Relaxed structures from a DFT study of B on Si's site near the interface of SiO2 on the polar faces of 4H-SiC

They can include metastable forms and reference structures, such as a clean host or a free molecule. Learned potentials proposed many of the starting structures, and made any amorphous part.

A periodic cell (BC91H8O63Si119, net moment 1 μB), relaxed in r2SCAN:
282
Lattice="11.0972 0 0 -0.4268 11.089 0 -0.8096 0.6209 25.9901" pbc="T T T"
C 9.52 5.767 0.437
O 8.582 6.73 0.366
C 4.129 4.645 0.508
C 4.963 1.65 0.636
C 3.19 7.627 0.635
C 7.981 1.047 0.743
C 1.097 5.226 0.732
C 6.207 6.947 0.731
C 8.204 9.014 0.743
C 2.329 10.547 0.747
C 10.865 0.065 0.755
C 1.939 2.348 0.756
C 10.093 2.971 0.795
C 7.106 3.918 0.765
C 0.182 8.251 0.785
C 5.299 9.84 0.784
Si 3.669 2.904 1.232
Si 2.837 5.847 1.182
Si 6.625 2.195 1.342
Si 5.814 5.185 1.285
B 7.706 7.489 1.335
Si 4.892 8.109 1.337
Si 1.906 8.81 1.337
Si 7.022 10.336 1.281
Si 1.475 0.634 1.373
Si 0.675 3.525 1.401
Si 8.839 4.225 1.371
Si -0.086 6.523 1.395
Si 9.945 9.453 1.366
Si 4.042 11.056 1.354
Si 9.665 1.31 1.5
C 2.781 5.839 3.125
C 7.887 7.322 3.051
C 6.615 2.155 3.225
C 3.646 2.897 3.158
C 8.776 4.349 3.227
C 5.755 5.114 3.178
C -0.204 6.548 3.235
C 4.888 8.08 3.214
C 1.917 8.8 3.221
C 10.013 9.513 3.242
C 7.04 10.32 3.191
C 4.046 11.041 3.233
C 1.485 0.657 3.252
C 9.623 1.372 3.33
C 0.653 3.589 3.266
Si 5.336 3.393 3.831
Si 2.371 4.12 3.821
Si 7.471 5.62 3.778
Si 4.478 6.345 3.814
Si 1.517 7.066 3.833
Si 9.569 7.788 3.809
Si 6.623 8.556 3.786
Si 6.183 0.431 3.856
Si 3.2 1.177 3.85
Si 0.23 1.879 3.92
Si 8.321 2.626 3.875
Si 10.475 4.828 3.874
Si 3.622 9.309 3.857
Si 0.628 10.016 3.868
Si 8.737 10.738 3.891
C 6.183 0.416 5.747
C 5.332 3.38 5.732
C 2.363 4.121 5.729
C 7.467 5.6 5.696
C 4.472 6.341 5.716
C 1.505 7.068 5.728
C 9.594 7.794 5.718
C 6.613 8.556 5.702
C 3.198 1.171 5.753
C 0.217 1.89 5.791
C 8.315 2.63 5.755
C 10.464 4.843 5.75
C 3.621 9.303 5.751
C 0.634 10.023 5.762
C 8.739 10.749 5.769
Si 8.743 4.364 6.348
Si 5.755 5.113 6.337
Si -0.207 6.575 6.348
Si 7.883 7.322 6.336
Si 1.496 0.662 6.398
Si 9.594 1.39 6.378
Si 6.602 2.136 6.368
Si 3.632 2.89 6.38
Si 0.658 3.623 6.373
Si 2.78 5.842 6.371
Si 4.906 8.065 6.353
Si 1.921 8.794 6.378
Si 10.021 9.518 6.375
Si 7.029 10.269 6.378
Si 4.051 11.024 6.385
C 9.589 1.389 8.25
C 8.744 4.358 8.231
C 5.745 5.112 8.227
C -0.201 6.581 8.229
C 7.877 7.33 8.219
C 1.492 0.667 8.286
C 6.596 2.126 8.252
C 3.628 2.885 8.279
C 0.658 3.627 8.251
C 2.773 5.842 8.27
C 4.902 8.064 8.253
C 1.92 8.794 8.27
C 10.023 9.528 8.266
C 7.026 10.276 8.274
C 4.047 11.02 8.282
Si 10.05 3.106 8.842
Si 7.007 3.858 8.829
Si 9.175 6.113 8.816
Si 7.886 0.914 8.908
Si 4.897 1.651 8.935
Si 1.923 2.399 8.92
Si 4.05 4.609 8.908
Si 1.065 5.347 8.901
Si 6.179 6.831 8.877
Si 3.204 7.566 8.908
Si 0.21 8.298 8.892
Si 8.308 9.042 8.893
Si 5.322 9.782 8.916
Si 2.344 10.52 8.912
Si -0.652 11.261 8.899
C 10.06 3.095 10.706
C 6.995 3.849 10.682
C 9.172 6.119 10.668
C 7.887 0.921 10.821
C 1.918 2.408 10.828
C 4.049 4.609 10.819
C 1.061 5.343 10.814
C 6.177 6.829 10.779
C 3.204 7.567 10.817
C 0.203 8.294 10.785
C 8.305 9.044 10.792
C 5.319 9.783 10.823
C 2.337 10.523 10.802
C -0.658 11.272 10.794
C 4.89 1.649 10.866
Si 8.742 4.355 11.102
Si 1.481 0.673 11.411
Si 9.596 1.424 11.45
Si 6.616 2.164 11.45
Si 5.781 5.093 11.389
Si -0.248 6.561 11.395
Si 7.891 7.299 11.387
Si 1.906 8.798 11.419
Si 10.022 9.541 11.396
Si 7.029 10.279 11.442
Si 3.611 2.9 11.5
Si 0.613 3.621 11.454
Si 2.774 5.843 11.453
Si 4.911 8.059 11.464
Si 4.031 10.997 11.481
C 8.746 4.339 12.828
C 1.482 0.675 13.27
C 5.822 5.08 13.273
C -0.278 6.533 13.299
C 7.907 7.271 13.287
C 1.884 8.795 13.295
C 10.022 9.557 13.267
C 7.025 10.281 13.336
C 9.591 1.451 13.431
C 6.627 2.177 13.385
C 0.572 3.624 13.412
C 2.79 5.857 13.362
C 4.925 8.053 13.411
C 4.024 10.979 13.407
C 3.589 2.918 13.469
Si 7.643 5.438 13.803
Si 8.363 2.879 13.885
Si 10.203 4.792 13.856
Si 4.56 6.297 13.929
Si 1.427 7.071 13.9
Si 9.602 7.814 13.852
Si 0.623 10.043 13.891
Si 8.736 10.777 13.935
Si 6.172 0.431 13.974
Si 3.166 1.144 13.974
Si 0.231 1.872 13.998
Si 5.354 3.412 13.968
Si 2.252 4.194 14.048
Si 6.668 8.526 13.971
Si 3.561 9.215 14.039
C 8.727 4.406 15.154
H 1.266 7.144 15.347
O 9.545 7.947 15.485
O 0.67 10.207 15.54
O 6.042 0.458 15.591
O 2.953 1.02 15.609
O 5.515 3.623 15.602
O 4.792 6.159 15.561
O 6.995 8.566 15.606
O 8.742 10.521 15.57
O 0.427 1.656 15.663
O 1.992 4.479 15.667
O 3.324 8.943 15.659
Si 8.495 9.009 16.14
Si 1.524 0.539 16.237
H 8.707 4.447 16.24
Si 5.184 4.909 16.53
H 10.376 1.755 17.094
Si 2.396 5.129 17.107
O 2.446 6.745 17.101
Si 3.071 8.247 17.12
Si 6.194 0.771 17.157
O 7.417 1.814 17.328
O 3.876 4.559 17.417
O 6.272 5.283 17.662
O 8.768 8.957 17.708
O 4.854 1.472 17.769
O 4.53 8.193 17.8
O 1.196 11.49 17.843
O 6.063 10.424 17.866
O 9.986 1.526 17.95
O 2.069 9.096 18.073
O 1.491 4.59 18.336
Si 8.584 2.158 18.395
O 8.721 3.776 18.554
Si 5.575 9.081 18.638
O 8.954 6.481 18.717
Si 8.389 7.988 18.943
O 6.776 8.073 19.03
Si 1.464 10.312 18.959
Si 4.54 2.235 19.174
O 2.987 2.654 19.35
Si 5.878 5.049 19.259
O 5.494 3.491 19.428
Si 8.697 5.084 19.514
Si 1.85 3.745 19.688
H 4.818 5.939 19.724
O 0.076 9.984 19.716
O 8.135 1.437 19.775
O 4.866 9.568 19.993
O 7.216 5.253 20.149
O 0.5 3.012 20.212
O 2.508 10.668 20.167
O 4.957 1.175 20.313
O 9.028 8.586 20.287
O 9.78 4.876 20.693
Si 4.056 10.77 20.68
O 2.329 4.742 20.908
Si 10.067 9.678 20.859
Si 8.641 1.157 21.277
Si -0.545 3.592 21.324
O 9.238 10.99 21.316
O 9.478 2.473 21.733
O 0.8 6.649 21.926
O 7.33 0.914 22.211
O -0.342 9.014 22.169
O 4.497 10.666 22.236
Si 1.561 5.253 22.255
O 0.378 4.151 22.559
Si 0.051 7.662 22.938
Si 5.607 11.515 23.076
O 2.522 5.542 23.529
O 9.799 6.976 23.604
O 5.225 1.588 23.823
O 1.116 7.948 24.125
O 4.101 3.718 24.208
O 8.804 4.503 24.205
O 6.693 8.25 24.234
O 9.77 2.019 24.304
O 5.103 6.01 24.336
O 3.94 8.177 24.273
O 2.406 10.121 24.328
O 6.141 10.654 24.319
O 0.005 11.226 24.326
O 2.628 1.589 24.37
O 8.692 10.365 24.362
Si 3.696 5.199 24.608
Si 4.082 2.222 24.742
Si 9.575 5.858 24.762
Si 5.343 7.543 24.842
Si 2.457 8.571 24.782
Si 7.289 9.667 24.868
Si 1.508 11.318 24.895
Si 9.636 11.608 24.884
Si 8.819 3.096 25.061
O 7.458 2.138 25.335
O 0.016 5.567 25.306
H 1.03 2.996 25.653
H 6.311 4.516 25.661
H -0.632 8.852 25.68
H 4.468 10.465 25.682

A periodic cell (BC91H8O63Si119, charge +1), relaxed in r2SCAN:
282
Lattice="11.0972 0 0 -0.4268 11.089 0 -0.8096 0.6209 25.9901" pbc="T T T"
C 9.507 5.777 0.429
O 8.582 6.739 0.369
C 4.12 4.643 0.503
C 4.961 1.648 0.633
C 3.19 7.626 0.63
C 10.867 0.071 0.75
C 7.989 1.047 0.727
C 1.082 5.222 0.715
C 6.206 6.943 0.728
C 8.215 9.013 0.735
C 2.33 10.548 0.743
C 1.938 2.349 0.75
C 10.087 2.976 0.792
C 7.104 3.912 0.762
C 0.187 8.254 0.779
C 5.299 9.839 0.78
Si 3.666 2.903 1.229
Si 2.837 5.854 1.183
Si 6.615 2.189 1.341
Si 5.807 5.184 1.283
B 7.702 7.478 1.343
Si 4.892 8.109 1.335
Si 1.913 8.815 1.337
Si 7.016 10.331 1.284
Si 1.477 0.635 1.37
Si 0.672 3.52 1.399
Si 8.835 4.224 1.377
Si -0.076 6.537 1.399
Si 9.951 9.46 1.364
Si 4.04 11.056 1.352
Si 9.669 1.309 1.5
C 7.888 7.323 3.047
C 2.78 5.837 3.122
C 1.487 0.657 3.249
C 6.618 2.15 3.22
C 3.646 2.895 3.155
C 8.775 4.35 3.228
C 5.755 5.112 3.174
C -0.201 6.546 3.231
C 4.888 8.078 3.211
C 1.919 8.799 3.218
C 10.016 9.513 3.239
C 7.043 10.319 3.187
C 4.047 11.039 3.23
C 9.624 1.372 3.327
C 0.652 3.588 3.263
Si 5.334 3.392 3.829
Si 2.371 4.118 3.821
Si 7.469 5.619 3.781
Si 4.478 6.345 3.815
Si 1.522 7.069 3.837
Si 9.57 7.789 3.809
Si 6.62 8.556 3.789
Si 6.18 0.43 3.857
Si 3.2 1.176 3.85
Si 0.232 1.877 3.92
Si 8.322 2.625 3.877
Si 10.477 4.827 3.874
Si 3.622 9.31 3.86
Si 0.63 10.017 3.869
Si 8.739 10.738 3.892
C 6.184 0.414 5.745
C 5.334 3.378 5.727
C 2.364 4.12 5.726
C 10.466 4.842 5.747
C 7.467 5.6 5.693
C 4.472 6.34 5.714
C 1.507 7.067 5.727
C 9.594 7.792 5.714
C 6.614 8.554 5.7
C 3.622 9.301 5.75
C 3.2 1.169 5.751
C 0.219 1.889 5.789
C 8.316 2.628 5.753
C 0.636 10.022 5.761
C 8.739 10.747 5.767
Si 8.745 4.361 6.349
Si 5.756 5.11 6.339
Si -0.205 6.573 6.349
Si 7.884 7.32 6.338
Si 1.498 0.66 6.399
Si 9.596 1.388 6.379
Si 6.604 2.134 6.37
Si 3.633 2.887 6.381
Si 0.659 3.621 6.374
Si 2.781 5.839 6.373
Si 4.907 8.063 6.355
Si 1.923 8.793 6.381
Si 10.024 9.517 6.377
Si 7.031 10.267 6.381
Si 4.052 11.022 6.388
C 9.589 1.388 8.249
C 0.658 3.626 8.25
C 8.744 4.358 8.229
C 5.745 5.111 8.225
C -0.2 6.581 8.228
C 7.877 7.33 8.217
C 1.493 0.666 8.285
C 6.596 2.125 8.251
C 3.629 2.884 8.277
C 2.774 5.841 8.268
C 4.903 8.063 8.252
C 1.921 8.794 8.27
C 10.023 9.527 8.264
C 7.027 10.275 8.274
C 4.048 11.019 8.281
Si 10.052 3.104 8.845
Si 7.008 3.856 8.831
Si 9.177 6.112 8.818
Si 7.887 0.912 8.912
Si 4.898 1.649 8.939
Si 1.925 2.398 8.923
Si 4.051 4.607 8.911
Si 1.067 5.345 8.904
Si 6.181 6.829 8.88
Si 3.205 7.564 8.912
Si 0.211 8.297 8.895
Si 8.31 9.041 8.896
Si 5.323 9.78 8.919
Si 2.346 10.519 8.915
Si -0.65 11.26 8.902
C 10.061 3.094 10.706
C 6.995 3.848 10.681
C 9.172 6.119 10.667
C 7.888 0.92 10.821
C 1.918 2.408 10.827
C 4.049 4.608 10.818
C 1.062 5.343 10.813
C 6.177 6.829 10.778
C 3.204 7.567 10.817
C 0.203 8.294 10.785
C 8.305 9.044 10.792
C 5.319 9.783 10.824
C 2.337 10.522 10.802
C -0.658 11.272 10.793
C 4.89 1.649 10.866
Si 8.74 4.356 11.105
Si 1.481 0.674 11.415
Si 5.78 5.093 11.393
Si -0.249 6.561 11.4
Si 7.89 7.299 11.392
Si 1.905 8.798 11.424
Si 10.021 9.542 11.4
Si 7.028 10.279 11.447
Si 9.595 1.425 11.456
Si 6.615 2.164 11.455
Si 3.61 2.901 11.506
Si 0.612 3.622 11.46
Si 2.774 5.844 11.458
Si 4.911 8.06 11.469
Si 4.03 10.997 11.486
C 8.748 4.337 12.829
C 1.483 0.675 13.271
C 5.824 5.079 13.273
C -0.278 6.532 13.301
C 7.908 7.269 13.288
C 1.885 8.794 13.297
C 10.023 9.557 13.268
C 7.026 10.28 13.337
C 9.592 1.45 13.431
C 6.628 2.176 13.386
C 0.573 3.624 13.411
C 2.791 5.856 13.362
C 4.926 8.053 13.412
C 4.025 10.979 13.407
C 3.59 2.918 13.469
Si 7.644 5.437 13.808
Si 8.362 2.879 13.89
Si 10.202 4.793 13.86
Si 4.56 6.297 13.934
Si 1.427 7.072 13.905
Si 9.603 7.815 13.858
Si 0.623 10.044 13.896
Si 8.736 10.777 13.941
Si 6.171 0.431 13.98
Si 3.167 1.144 13.978
Si 0.232 1.872 14.003
Si 5.354 3.412 13.973
Si 6.669 8.526 13.976
Si 3.561 9.214 14.045
Si 2.251 4.195 14.054
C 8.726 4.407 15.156
H 1.265 7.144 15.351
O 9.545 7.948 15.488
O 0.67 10.21 15.541
O 6.04 0.459 15.594
O 2.953 1.021 15.609
O 5.517 3.624 15.603
O 4.794 6.159 15.562
O 6.996 8.566 15.608
O 8.742 10.521 15.572
O 0.429 1.658 15.663
O 1.988 4.481 15.667
O 3.324 8.941 15.66
Si 8.495 9.011 16.146
Si 1.525 0.541 16.241
H 8.706 4.448 16.242
Si 5.183 4.909 16.536
H 10.38 1.761 17.105
Si 2.393 5.129 17.11
O 2.446 6.745 17.1
Si 3.069 8.246 17.124
Si 6.195 0.771 17.161
O 7.418 1.814 17.325
O 3.873 4.556 17.415
O 6.27 5.281 17.666
O 8.768 8.96 17.713
O 4.856 1.471 17.774
O 4.528 8.194 17.802
O 1.199 11.493 17.845
O 6.066 10.423 17.866
O 9.986 1.524 17.955
O 2.064 9.096 18.071
O 1.487 4.589 18.337
Si 8.583 2.16 18.394
O 8.723 3.778 18.552
Si 5.576 9.081 18.64
O 8.954 6.483 18.718
Si 8.388 7.989 18.947
O 6.776 8.072 19.032
Si 1.462 10.312 18.959
Si 4.538 2.236 19.177
O 2.983 2.65 19.348
Si 5.876 5.05 19.265
O 5.489 3.493 19.434
Si 8.696 5.085 19.512
Si 1.847 3.741 19.686
H 4.818 5.943 19.726
O 0.071 9.991 19.712
O 8.13 1.441 19.775
O 4.869 9.57 19.996
O 0.498 3.011 20.215
O 7.217 5.252 20.152
O 2.506 10.662 20.169
O 4.952 1.176 20.319
O 9.027 8.586 20.292
O 9.778 4.879 20.694
Si 4.052 10.769 20.678
O 2.329 4.739 20.908
Si 10.064 9.685 20.853
Si 8.639 1.161 21.274
Si -0.549 3.594 21.321
O 9.235 10.993 21.32
O 9.474 2.476 21.737
O 0.804 6.655 21.92
O 7.33 0.916 22.215
Si 1.556 5.253 22.246
O -0.337 9.027 22.167
O 4.492 10.664 22.239
O 0.37 4.159 22.56
Si 0.055 7.671 22.923
Si 5.605 11.513 23.067
O 2.516 5.543 23.528
O 9.8 6.986 23.595
O 5.23 1.584 23.831
O 1.113 7.95 24.123
O 4.104 3.718 24.208
O 8.796 4.512 24.207
O 6.699 8.244 24.235
O 9.767 2.022 24.304
O 5.103 6.006 24.337
O 3.942 8.176 24.27
O 2.41 10.123 24.328
O 6.14 10.651 24.318
O 0.007 11.227 24.323
O 2.626 1.592 24.369
O 8.696 10.365 24.359
Si 3.692 5.199 24.596
Si 4.081 2.221 24.734
Si 9.572 5.869 24.744
Si 5.344 7.54 24.833
Si 2.456 8.57 24.771
Si 7.291 9.667 24.853
Si 1.51 11.319 24.888
Si 9.637 11.61 24.874
Si 8.819 3.101 25.054
O 7.454 2.14 25.338
O 0.009 5.571 25.303
H 1.03 2.998 25.647
H 6.311 4.506 25.657
H -0.622 8.853 25.674
H 4.472 10.464 25.677

A periodic cell (BC91H8O63Si119, charge +1), relaxed in r2SCAN:
282
Lattice="11.0972 0 0 -0.4268 11.089 0 -0.8096 0.6209 25.9901" pbc="T T T"
C 4.073 4.645 0.504
C 4.931 1.63 0.634
C 3.198 7.616 0.629
C 10.857 0.096 0.749
C 7.972 1.005 0.722
C 1.889 2.386 0.747
C 0.927 5.308 0.742
C 6.284 6.885 0.735
C 8.289 8.914 0.715
C 2.332 10.561 0.744
C 10.02 3.036 0.769
C 7.035 3.877 0.762
C 9.103 6.463 0.75
C 0.22 8.315 0.789
C 5.311 9.8 0.777
Si 3.635 2.904 1.232
Si 2.759 5.859 1.173
Si 6.58 2.125 1.346
Si 5.76 5.164 1.296
Si 4.925 8.06 1.331
Si 1.937 8.823 1.342
Si 7.04 10.248 1.28
Si 1.472 0.654 1.372
Si 0.618 3.574 1.394
B 7.795 7.284 1.384
Si 9.976 9.474 1.375
Si 4.045 11.031 1.355
Si 9.641 1.311 1.493
Si 8.68 4.055 1.477
Si -0.208 6.638 1.452
C 2.751 5.838 3.119
C 7.878 7.315 3.102
C 1.476 0.663 3.248
C 6.603 2.14 3.223
C 3.627 2.892 3.154
C 8.751 4.373 3.249
C 5.734 5.102 3.183
C 4.887 8.064 3.209
C 1.917 8.803 3.224
C 10.01 9.517 3.247
C 7.044 10.3 3.183
C 4.043 11.03 3.23
C 9.611 1.379 3.319
C 0.626 3.602 3.256
C -0.223 6.578 3.28
Si 5.314 3.384 3.84
Si 2.353 4.121 3.823
Si 7.431 5.631 3.82
Si 4.454 6.338 3.819
Si 6.612 8.543 3.805
Si 6.176 0.409 3.86
Si 3.193 1.171 3.854
Si 0.223 1.885 3.921
Si 8.297 2.593 3.9
Si 10.474 4.847 3.891
Si 1.506 7.075 3.851
Si 9.554 7.801 3.856
Si 3.62 9.299 3.863
Si 0.627 10.02 3.876
Si 8.733 10.734 3.897
C 6.178 0.411 5.745
C 5.32 3.376 5.733
C 2.349 4.121 5.727
C 7.451 5.599 5.716
C 4.458 6.337 5.718
C 1.497 7.07 5.739
C 9.581 7.803 5.745
C 6.602 8.555 5.713
C 3.191 1.168 5.752
C 0.208 1.893 5.787
C 8.305 2.633 5.761
C 10.45 4.848 5.757
C 3.616 9.299 5.752
C 0.628 10.025 5.766
C 8.731 10.753 5.769
Si 1.49 0.663 6.405
Si 9.59 1.389 6.388
Si 6.586 2.132 6.378
Si 3.619 2.888 6.387
Si 0.647 3.625 6.383
Si 8.732 4.368 6.367
Si 5.738 5.109 6.353
Si 2.768 5.841 6.382
Si -0.215 6.582 6.366
Si 7.87 7.326 6.359
Si 4.895 8.062 6.365
Si 1.915 8.796 6.39
Si 10.016 9.525 6.393
Si 7.022 10.268 6.39
Si 4.043 11.02 6.391
C 8.736 4.359 8.238
C 5.734 5.111 8.234
C -0.209 6.582 8.239
C 7.867 7.331 8.232
C 1.485 0.669 8.288
C 9.581 1.391 8.253
C 6.588 2.126 8.255
C 3.619 2.885 8.281
C 0.649 3.628 8.254
C 2.764 5.841 8.275
C 4.894 8.062 8.258
C 1.913 8.796 8.275
C 10.016 9.533 8.274
C 7.02 10.277 8.279
C 4.041 11.02 8.283
Si 6.998 3.859 8.839
Si 9.167 6.115 8.829
Si 7.879 0.915 8.917
Si 4.888 1.651 8.942
Si 1.915 2.401 8.928
Si 10.044 3.107 8.852
Si 4.04 4.608 8.919
Si 1.057 5.348 8.912
Si 6.17 6.831 8.89
Si 3.195 7.566 8.918
Si 0.203 8.301 8.904
Si 8.301 9.044 8.906
Si 5.314 9.782 8.924
Si 2.337 10.522 8.92
Si -0.658 11.264 8.91
C 10.054 3.096 10.711
C 6.989 3.849 10.688
C 9.166 6.12 10.676
C 7.882 0.922 10.825
C 1.911 2.41 10.831
C 4.042 4.61 10.824
C 1.055 5.344 10.82
C 6.17 6.83 10.786
C 3.197 7.568 10.823
C 0.197 8.296 10.792
C 8.299 9.045 10.799
C 5.314 9.783 10.827
C 2.331 10.524 10.805
C -0.664 11.274 10.799
C 4.884 1.651 10.868
Si 8.736 4.355 11.112
Si 1.476 0.676 11.417
Si 5.775 5.093 11.398
Si -0.254 6.562 11.406
Si 7.885 7.3 11.398
Si 1.901 8.799 11.427
Si 10.017 9.543 11.405
Si 7.023 10.28 11.45
Si 9.59 1.426 11.459
Si 6.61 2.164 11.458
Si 3.605 2.902 11.507
Si 0.607 3.623 11.463
Si 2.768 5.844 11.462
Si 4.906 8.06 11.472
Si 4.026 10.998 11.487
C 8.741 4.34 12.835
C 1.479 0.678 13.273
C 5.818 5.081 13.278
C -0.283 6.535 13.307
C 7.903 7.272 13.294
C 1.881 8.797 13.301
C 10.019 9.56 13.274
C 7.022 10.281 13.339
C 9.587 1.453 13.436
C 6.622 2.177 13.389
C 0.567 3.626 13.416
C 2.785 5.859 13.367
C 4.922 8.055 13.415
C 4.022 10.981 13.408
C 3.585 2.921 13.468
Si 7.638 5.439 13.811
Si 8.358 2.88 13.893
Si 10.198 4.794 13.864
Si 4.556 6.298 13.936
Si 1.423 7.073 13.908
Si 9.599 7.817 13.861
Si 0.62 10.046 13.898
Si 8.732 10.779 13.942
Si 6.169 0.431 13.978
Si 3.165 1.147 13.973
Si 0.227 1.874 14.004
Si 5.35 3.412 13.972
Si 6.665 8.528 13.978
Si 3.558 9.216 14.044
Si 2.248 4.196 14.054
C 8.722 4.407 15.16
H 1.263 7.147 15.355
O 9.541 7.951 15.492
O 0.674 10.214 15.545
O 6.045 0.452 15.594
O 2.959 1.03 15.605
O 5.511 3.62 15.605
O 4.79 6.159 15.566
O 6.992 8.569 15.612
O 8.738 10.526 15.575
O 0.428 1.661 15.666
O 1.992 4.48 15.672
O 3.328 8.941 15.661
Si 8.491 9.015 16.146
Si 1.532 0.548 16.234
H 8.702 4.449 16.246
Si 5.183 4.908 16.534
H 10.386 1.745 17.111
Si 2.397 5.13 17.111
O 2.446 6.746 17.108
Si 3.078 8.245 17.123
Si 6.205 0.762 17.158
O 7.429 1.804 17.327
O 3.876 4.559 17.423
O 6.273 5.277 17.666
O 8.764 8.967 17.715
O 4.869 1.461 17.776
O 4.538 8.186 17.802
O 1.221 11.508 17.838
O 6.075 10.417 17.871
O 9.996 1.526 17.97
O 2.083 9.104 18.073
O 1.495 4.585 18.343
Si 8.589 2.16 18.394
O 8.725 3.78 18.543
Si 5.58 9.076 18.642
O 8.954 6.488 18.715
Si 8.393 7.995 18.947
Si 1.479 10.326 18.946
O 6.782 8.075 19.05
Si 4.546 2.225 19.174
O 2.984 2.619 19.33
Si 5.874 5.048 19.261
O 5.481 3.493 19.439
Si 8.692 5.088 19.5
Si 1.863 3.719 19.675
H 4.822 5.948 19.726
O 0.07 10.018 19.671
O 8.133 1.458 19.786
O 4.866 9.565 19.995
O 7.217 5.247 20.148
O 0.508 3.009 20.22
O 2.508 10.667 20.175
O 4.962 1.174 20.325
O 9.048 8.593 20.29
O 9.778 4.883 20.681
Si 4.058 10.767 20.679
Si 10.084 9.706 20.824
O 2.38 4.688 20.907
Si 8.649 1.169 21.279
Si -0.543 3.606 21.311
O 9.247 11.001 21.316
O 9.489 2.484 21.748
O 0.93 6.684 21.829
O -0.26 9.058 22.114
O 7.347 0.918 22.233
Si 1.599 5.253 22.213
O 4.508 10.658 22.24
O 0.368 4.21 22.542
Si 0.14 7.681 22.819
Si 5.618 11.501 23.076
O 9.846 6.936 23.341
O 2.512 5.527 23.531
O 5.235 1.559 23.852
O 8.77 4.482 24.125
O 1.133 7.931 24.083
O 4.104 3.704 24.22
O 9.777 2.039 24.316
O 5.1 5.981 24.337
O 3.972 8.169 24.306
O 6.73 8.214 24.256
O 2.409 10.108 24.332
O 8.704 10.376 24.346
O 6.156 10.622 24.32
O 0.007 11.23 24.327
O 2.622 1.582 24.355
Si 9.513 5.888 24.502
Si 3.683 5.186 24.603
Si 4.074 2.204 24.735
Si 2.467 8.553 24.771
Si 7.318 9.644 24.842
Si 5.373 7.504 24.852
Si 1.513 11.31 24.889
Si 9.641 11.619 24.874
Si 8.784 3.102 25.026
O 7.443 2.124 25.323
O -0.184 5.728 25.309
O 8.294 6.58 25.505
H 1.001 3.018 25.641
H 6.28 4.465 25.66
H -0.616 8.882 25.684
H 4.479 10.431 25.675
